Computed values

Crystal	Case	Functional	Remark	Result
Si-Ge bond breaking by F⁻(aq) in SiGe modeled as a SiH2F-GeH3 cluster	3 additional explicit water molecules, 1 M etchant, associative mechanism	DLPNO-CCSD(T)/CBS//B3LYP-D4 plus ωB97M-V/SMD solvation	this method missed its lab check; no saddle was found, so a constrained structure stands in for it	relative Gibbs energy of the third transition state (Si-O bond formation, 25 °C, separated reactants = 0) 30.0 kJ/mol
reaction in which aqueous F⁻ cleaves the Si-H bond of SiH(OH)2-H	3 additional explicit water molecules, 1 M etchant, associative mechanism	ωB97M-V/SMD//B3LYP-D4	this method missed its lab check; in ωB97M-V/SMD it lies below a neighboring minimum, so is no barrier from that side	free energy of the H-transfer transition state TS3 relative to the isolated reactants at 25 °C 47.7 kJ/mol